Calculated properties

the NV⁻ center in diamond with 1.1% ¹³C under (+2, +2, +2)% strain was studied in VASP (PBE) and PyCCE, where its isotropic part of the ¹³C hyperfine tensor at C1 equals 86.9 MHz, its mean number of nuclear memory spins per centre equals 0.324 and its Ramsey decay time equals 2.41 µs.